Simulation summary

Task: estimate the LDA on r²SCAN+rVV10 geometries result for an M-phase (P21/c) ZrO2 (001) film with 6 layers of metal ions and vacuum on both sides (2×1 cell, bare, doped with 1 Hf for Zr per 54 Å² cell, dopants in the middle layers) (remark: not checked against measurements).
Answer: solution energy (taking up monoclinic HfO2 and giving off monoclinic ZrO2) 0.036 eV per Hf and doping-induced change in vacuum-level offset (absolute value) 0.01 eV

Q: What does hybrid DFT (HSE06) give for silicon-site mercury (Hg_Si) in zinc blende SiGe (an ordered alloy, charge +1, spin 3/2, about Td symmetry, nucleus: Si with 4 Ge at 2.40 Å, 6.8 Å from the atom with the most spin, mean of 12 alike, the lower in isotropic coupling's size of 2 such) (remark: the ground state is unsure; probably depends on the cell's size; sensitive to the k-mesh; the isotropic part lacks core polarization)?
A: The weakest principal silicon-29 hyperfine coupling is 0.10 MHz, the middle principal silicon-29 HFC value by magnitude is 0.48 MHz and the largest-magnitude principal component of A(²⁹Si) is 0.53 MHz.

Task: estimate the harmonic transition-state theory on optB88-vdW//rev-vdW-DF2 result for the reaction Si3H8* → SiH3SiH2SiH2* + H* on Si-terminated NbSi2(10-12) precovered with 3.9 N(CH3)2 per nm² (1.53 nm² cell) (remark: the same calculation in rev-vdW-DF2 missed its lab check on clean surfaces' barriers; the layer rearranges into a higher form than its reference, and a lower one may exist; an adsorbate has partly split; an adsorbed state may be short-lived; the surface itself rearranges).
Answer: log10 of the backward rate constant in site⁻¹ s⁻¹ at 300 °C and unit coverages 5.9

Task: estimate the RPBE ΔSCF on r²SCAN+rVV10 geometries result for a surface W atom (bonded to H, O and 10 W, and to S of the adsorbate; 1.1 Å below the adsorbate-free surface's top heavy atom) beside reacted EtSH (split into C2H5S (on W) and H (on W)) on W(110) surface with a 1/2 ML (2×1) oxygen overlayer in threefold sites (coverage 0.88 per nm²) (remark: its lab check passed, but had no case like this; other products may be lower).
Answer: BE(W 4f7/2) relative to the Fermi edge with single-line experimental calibration 31.67 eV and W 4f7/2 core-level shift with respect to the substrate line 0.28 eV

Q: What does LAK on r²SCAN geometries give for an O atom (bonded to 2 Ga and 1 Zn; 1.69 Å from the defect) at an O vacancy (charge 0; the missing O was bonded to 2 Ga and 1 Zn; nearest metals Zn at 1.5 Å, Ga at 1.8 Å, Ga at 2.1 Å, Zn at 3.1 Å and Zn at 3.3 Å) in amorphous In-Ga-Zn oxide (In:Ga:Zn = 1:1:2) (remark: such values missed their lab check; a learned potential made the glass; includes a lasting rearrangement of the glass)?
A: The C_Q(¹⁷O) is 4.47 MHz.

Q: What does harmonic transition-state theory on rev-vdW-DF2 give for dissociation of adsorbed Al(CH3CH(CH2)CH3)(ethylcyclopentadienyl) into adsorbed Al(ethylcyclopentadienyl) and adsorbed CH3CH(CH2)CH3 on the Al/Ir-terminated (110) surface of IrAl (remark: this method missed its lab check on barriers; an adsorbate's ring lies on the surface, and has nearly left its metal; a much lower path may exist)?
A: The log10 of the forward rate coefficient in s⁻¹ at 200 °C is -3.2, the log10 of the forward rate coefficient in s⁻¹ at 300 °C is -0.1 and the log10 of the forward rate coefficient in s⁻¹ at 400 °C is 2.0.

Task: estimate the HSE06 on r²SCAN geometries result for a Ga atom (bonded to 5 O; to 4 O without the defect; 3.89 Å from the defect) at an O vacancy holding two H (charge +2; as one H on metal and a hydroxyl; the missing O was bonded to 2 Ga and 1 Zn; nearest metals Ga at 1.9 Å, Ga at 1.9 Å, Ga at 3.5 Å, Zn at 3.8 Å and Ga at 3.8 Å) in amorphous Ga-Zn mixed oxide with a molar Ga-to-Zn ratio of 1:1 (remark: such values missed their lab check; a learned potential made the glass; includes a lasting rearrangement of the glass).
Answer: C_Q (e²qQ/h) of ⁷¹Ga 26.3 MHz

Task: estimate the DFT (PBEsol) result for Si3N4 [P31c] (α-Si3N4-type structure, in shear on (0001) along [-12-10], other stresses relaxed) (remark: the same calculation in r2SCAN missed its lab check; the indices depend on the axes' setting, which may be turned 180° about c from the usual one; the crystal gives way abruptly).
Answer: ideal shear strength (ISS) taken as the first peak in true stress 30.2 GPa

Q: What does r²SCAN+rVV10 give for AlN in the NaCl (B1) structure containing 16.7% boron and 16.7% lutetium on the metal sites (stress-free, one quasi-random Al32B8Lu8N48 cell) (remark: this method missed its lab check)?
A: The relative energy with respect to the wurtzite phase is 321.4 meV per formula unit.

Q: What does optB86b-vdW on r²SCAN geometries give for Mn migration by the interstitial mechanism in Ta [P42/mnm] (remark: not checked against measurements; activation energies built on it missed their lab check)?
A: The energy barrier for migration parallel to [001] is 1.34 eV and the 3D migration barrier is 1.35 eV.

Task: estimate the r²SCAN+rVV10 result for a Ti atom (bonded to 4 N, and to N of the surface) of intact adsorbed Ti(NMe2)4 on clean GaN(10-10) surface (coverage 1.01 per nm²) (remark: partly dissociated, with a bond stretched by over 18%).
Answer: minimum Ti–N bond length 1.90 Å, longest Ti–N bond length 2.31 Å, r(Ti_ads–N_surf) 2.02 Å and height above the topmost non-hydrogen atom of the adsorbate-free surface 2.1 Å

Task: estimate the r²SCAN+rVV10 result for Hf0.5Zr0.5O2 (polar orthorhombic, No. 29) doped with Sr and Ta on 6.25% and 12.5% of the cation sites respectively (stress-free, one quasi-random Hf13Zr13Ta4Sr2O64 cell, uniform polarization reversal through the tetragonal structure) (remark: this method missed its lab check; real films switch at far lower fields).
Answer: intrinsic E_c from the steepest slope of the path (forward) 8.8 MV/cm and ideal coercive field from the steepest point of the switching energy profile, backward 13.8 MV/cm

Q: What does DFT (r2SCAN) give for nickel diffusing interstitially in zinc blende GaAs (path: the lowest for long-range travel, charge 0)?
A: The migration barrier E_m is 0.47 eV.

Q: What does ωB97M-V//ωB97X-D3(BJ) give for the gas-phase dissociation Mo(CO)5(SMe2) → Mo(CO)5 + Me2S (remark: not checked against measurements)?
A: The bond dissociation energy at 0 K is 1.33 eV.

Q: What does hybrid DFT (HSE06) give for germanium-site gold (Au_Ge) in alpha-GeSe (remark: spin-orbit coupling matters here, and is left out; may be too deep; less sure for a partly filled d or f shell; a charge may not be stable)?
A: The (-/3-) level relative to the valence band maximum is 1.26 eV and the (-/3-) level's depth below the conduction band minimum is 0.10 eV.

Task: estimate the harmonic transition-state theory on rev-vdW-DF2 result for the conversion of one adsorbed H2O2 to 2 adsorbed OH species on the iridium (111) surface precovered by CO at an areal density of 7.8 per nm² (1.03 nm² cell) (remark: this method missed its lab check on clean surfaces' barriers; the layer rearranges into a higher form than its reference, and a lower one may exist).
Answer: log10 of the forward rate coefficient in s⁻¹ at 200 °C 12.3, log10 of the forward rate coefficient in s⁻¹ at 300 °C 12.3, log10 of the forward rate coefficient in s⁻¹ at 400 °C 12.4 and log10 of the backward rate constant in site⁻¹ s⁻¹ at 300 °C and unit coverages -6.5

Q: What does HSE06-D3(BJ) on r²SCAN+rVV10 geometries give for a bilayer of GaSe-type GaInTe2 (Te-In-Ga-Te from the bottom) on GaSe-type GaInTe2 (Te-Ga-In-Te from the bottom) in AbbA BccB stacking (sites lettered from the bottom, anions in capitals) (remark: not checked against measurements)?
A: The electrostatic potential jump from the vacuum below to the vacuum above is -26.5 mV.

Task: estimate the LAK on r²SCAN geometries result for an In atom (bonded to 6 O at 2.08 to 2.41 Å) (the higher in coupling of 2 such) in amorphous In-Ga-Zn-O (In:Ga:Zn = 2:3:1) (defect-free, quenched sample 5) (remark: such values missed their lab check, which had only other elements; a learned potential made the glass).
Answer: ¹¹⁵In NMR quadrupolar coupling parameter C_Q 385 MHz

Q: What does DD-RSH-CAM give for titanium in an interstitial position (Ti_i) in Zn2SnO4 [P4122] (remark: a lower state may be missing; less sure for a partly filled d or f shell; the host's gap may be too wide; the guest may have taken a host atom's site; this method missed its lab check)?
A: The (4+/3+) level relative to the valence band maximum is 3.06 eV and the (4+/3+) level's depth below the conduction band minimum is 1.71 eV.

Task: estimate the HISS result for oxygen-site fluorine (F_O) in wurtzite BeO [P63mc] (net spin 1 μB at charge -2 and 0 μB at charge -3, in a metastable form at charge -2) (remark: it has rearranged away from the named sites; one charge is never the lowest (negative U)).
Answer: configuration coordinate displacement ΔQ for the -2/-3 transition 4.69 amu^½ Å and maximum ionic displacement between the -2 and -3 charge states 0.85 Å

Task: estimate the r²SCAN-D4//rev-vdW-DF2 result for the direct conversion of solid Ni2(C8H20O4Sb)4 into Ni2(C8H20O4Sb)4 vapor (molecular crystal, space group P-1, 1 formula unit per primitive cell) (remark: the same calculation in rev-vdW-DF2 missed its lab check on differences between like compounds).
Answer: electronic sublimation energy (no vibrational corrections) 233.6 kJ mol⁻¹, Δ_subH at 298 K (approximated by static Δ_subE − 2RT) 228.6 kJ mol⁻¹ and D4 vdW part of the vibrationless sublimation energy 159.1 kJ mol⁻¹

Task: estimate the PBEsol on rescaled r²SCAN geometries result for a free-standing 0.64 nm thick (111) film of TaC [Fm-3m] (5 atomic layers, both faces Ta-terminated, 300 K, current along [10-1]) (remark: not checked against measurements).
Answer: ballistic Landauer conductance per width 7.85 G₀/nm, ballistic conductance normalised to cross-sectional area 0.949 ×10¹⁵ S/m², (G_bal/A)/(G_bal/A)_bulk 0.876 and (σ/τ)/(σ/τ)_bulk at equal constant τ 0.392

Task: estimate the PBEsol on HSE06 geometries result for an O vacancy with added 2 F (charge 0; 0.7 Å into the orthorhombic Hf0.5Zr0.5O2 from the interface; nearest its centre are F at 0.9 Å, F at 1.4 Å and Zr at 1.8 Å) in a stack of Hf0.5Zr0.5O2 (orthorhombic, (100) orientation) on SiO2 (amorphous) (remark: atoms' shifts narrowly missed their lab check; one small model of the interface; the alloy is an ordered stand-in).
Answer: initial-state Si 2p core-electron binding energy shift (ΔCEBE) induced by the defect on one atom lying 3.4 Å from its centre, the higher in value of 2 classes at that radius -0.02 eV, initial-state Hf 4f binding energy shift due to the defect, for a single atom 3.5 Å from the defect centre 0.08 eV, initial-state O 1s binding energy shift due to the defect, for a single atom 3.7 Å from the defect centre -0.99 eV, initial-state Hf 4f binding energy shift due to the defect, for a single atom 4.2 Å from the defect centre -0.18 eV and initial-state O 1s binding energy shift due to the defect, for a single atom 4.3 Å from the defect centre -0.22 eV

Task: estimate the LAK on r²SCAN geometries result for an O atom (bonded to 2 In and 2 Ga; 3.89 Å from the defect) at an O vacancy (charge +2; the missing O was bonded to 3 In and 1 Ga; nearest metals In at 2.3 Å, Ga at 2.4 Å, In at 2.5 Å, In at 3.2 Å and Ga at 3.5 Å) in amorphous In-Ga mixed oxide with a molar In-to-Ga ratio of 2:1 (remark: such values missed their lab check; a learned potential made the glass).
Answer: C_Q(¹⁷O) 2.91 MHz

Task: estimate the RPBE//r²SCAN+rVV10 result for the etch step (*O)SiF3 + HCl(g) → *OH + SiClF3(g) (HCl breaking the last Si-O back bond; once the site has reacted with 2 HF) on α-quartz SiO2(10-10) with 7.6 vicinal silanols per nm² (1.31 nm² cell) (remark: not checked against measurements).
Answer: pre-reaction adsorption energy (negative = favorable) -0.01 eV, E_rxn (non-interacting products minus non-interacting reactants) -0.21 eV, reaction energy from separated reactants to adsorbed products 0.18 eV and desorption energy of the gas-phase product -0.39 eV

Task: estimate the PBEsol on r²SCAN+rVV10 geometries result for an isolated slab with 6 metal-atom layers built from bulk ferroelectric Pca21 ZrO2 in the (001) orientation (polar axis c, 1×2 cell, with 2 × (OH⁻ added on the positive face and H⁺ added on the negative face), doped with 1 La for Zr and 1 F for O per 53 Å² cell, dopants in the outermost cation layer at the polarization's negative face) (remark: the same calculation in r2SCAN+rVV10 missed its lab check; includes a rearrangement of a face with the dopants in the middle).
Answer: segregation energy E_seg relative to the centre of the film (negative if favourable) -1.451 eV per La

Q: What does r²SCAN molecular dynamics give for the recoil ejection of AlCl from the surface of reconstructed amorphous Al2O3 with OH, plus 0.9 HCl per nm² (kick along the outward normal to the group fragment of 1 Al and 1 Cl as a whole, which has 4 Al-O bonds to the surface and whose Al lies 2.50 Å below the highest atom, 1.11 nm² cell at 0 K, one trajectory after a recoil of 20.39 eV) (remark: a learned potential made the glass)?
A: The magnetic moment within the fragment of 1 Al and 1 Cl's atomic spheres (at 65.42 fs) is 0.36 μB, the magnetic moment within the fragment of 1 Al and 1 Cl's atomic spheres (at 80.42 fs) is 0.35 μB and the magnetic moment within the fragment of 1 Al and 1 Cl's atomic spheres (at 93.92 fs) is 0.35 μB.

Q: What does HSE06 on r²SCAN geometries give for an O atom (bonded to 3 Ga; 2.70 Å from the defect) at an O vacancy holding one H (charge -1; as H on metal; the missing O was bonded to 1 In and 2 Ga; nearest metals Ga at 1.4 Å, Ga at 1.6 Å, In at 2.4 Å, Ga at 2.8 Å and Ga at 3.4 Å) in amorphous In-Ga mixed oxide with a molar In-to-Ga ratio of 1:5 (remark: such values missed their lab check; a learned potential made the glass; metals trap two of the electrons, and in HSE06 such forms are almost never as stable as charge +1)?
A: The C_Q(¹⁷O) is 6.03 MHz.

Q: What does rev-vdW-DF2 give for the reaction 2 Ni(dmap)2(g) + 7 Al(CH3CH(CH2)CH3)3(g) → Ni2Al3(s) + 4 Al(CH3CH(CH2)CH3)2(dmap)(g) + 13 CH3C(CH2)CH3(g) + 13/2 H2(g) (dmap: 1-dimethylamino-2-propoxide) (remark: this method missed its lab check, putting depositions too far uphill)?
A: The reaction energy (electronic) is -2.24 eV, the Gibbs free energy change at 200 °C for gaseous reactants and products each at 1 bar is -13.97 eV, the Gibbs free energy change at 300 °C for gaseous reactants and products each at 1 bar is -16.04 eV and the Gibbs free energy change at 400 °C for gaseous reactants and products each at 1 bar is -18.12 eV.

Q: What does HISS give for an aluminum–aluminum defect pair (Al_Hf–Al_Hf) in monoclinic HfO2 (net spin 1 μB at charge +1 and 0 μB at charge 0) (remark: the same atoms are lower as another defect; the host also self-traps holes; such barriers missed their lab check, and real ones can be far lower)?
A: The classical activation energy for hole capture at charge 0, from the CC diagram is 0.00 eV and the nonradiative hole capture barrier in the Marcus approximation, charge state 0 before capture is 0.01 eV.

Q: What does ωB97X-D3(BJ) give for gaseous P(NH2)(NHtBu)2⁺ (doublet, cation of: aminobis(tert-butylamino)phosphine)?
A: The shortest P–N bond length (central atom to ligand) is 1.634 Å, the longest P–N distance from the central atom to a ligand is 1.646 Å, the θ_min(N–P–N) is 107 ° and the maximum N–P–N valence angle is 109 °.

Q: What does LAK with a full core hole on r²SCAN geometries give for an O atom (of a hydroxyl; neighbours In at 2.13 Å (which has 5 O), Zn at 2.25 Å (4 O), In at 2.28 Å (6 O); H at 1.018 Å; 1.02 Å from the defect) at interstitial H (charge +1; as a hydroxyl; nearest metals In at 2.5 Å, In at 2.6 Å, Zn at 2.7 Å, In at 2.8 Å and Zn at 2.9 Å) in amorphous In-Zn mixed oxide with a molar In-to-Zn ratio of 2:1 (remark: such values missed their lab check; a learned potential made the glass)?
A: The O K-edge onset energy relative to that of the same atom in the defect-free cell is 1.97 eV and the O K-edge XAS centroid shift vs. the same atom in the defect-free structure is 1.26 eV.